Calculated properties

Q: What does optB88-vdW//rev-vdW-DF2 give for Si2H6* → 2 SiH3* on O-precovered Ru(0001) (11.8 O/nm²) (1.02 nm² cell) (remark: not checked against measurements; it may split as it lands)?
A: The reaction energy (each species adsorbed separately) is -0.94 eV.